Calculated properties

With vdW-DF-cx, we obtain for InGa3PSb3 [Pm] a volume of 28.8 A^3/atom.